compound; system; method; C–Al separation averaged over 3 neighbours of the defect's carbon atom (80-site supercell, single-k-point sampling) [Å]; d_min(F–Al) at the defect (80-atom host supercell, 1 k-point) [Å]
sapphire (Al2O3); F–C defect pair (FO–CO), C1 geometry, q = -3; HSE06 at r2SCAN's lattice; 1.909; 1.782